1. Cd2OS [I-42d]: G0W0@r2SCAN theoretical G₀W₀ gap 1.40 eV